First-principles data

Within HSE06 on r2SCAN geometries, an H atom (neighbours Ga at 1.56 Å (which has 3 O); nearest O at 2.62 and 2.65 Å) at an O vacancy holding one H (charge -1; as H on metal; the missing O was bonded to 1 In, 2 Ga and 1 Zn; nearest metals Ga at 1.5 Å, Zn at 1.7 Å, In at 2.4 Å, Ga at 2.5 Å and Ga at 2.9 Å) in InGaZnO4 (amorphous) (remark: such values missed their lab check, which had only other elements; a learned potential made the glass; it may ionize in a larger cell; metals trap two of the electrons, and in HSE06 such forms are almost never as stable as charge +1) is found to have a ²H QCC (C_Q) of 0.077 MHz and a quadrupolar asymmetry parameter η_Q of 0.04.